Calculated properties

| crystal | functional | remark | pKa (25 °C) | Δ_rG° at 25 °C [kJ/mol] |
|---|---|---|---|---|
| addition of H₂O to [GeF₂(OH)₃]⁻ with loss of H⁺ to form [GeF₂(OH)₄]²⁻ in aqueous media | ωB97M-V/SMD//B3LYP-D4 with 12 explicit outer waters | this method missed its lab check; the method's mean absolute error on like measurements is 1.6 log units | 9.7 | 55.1 |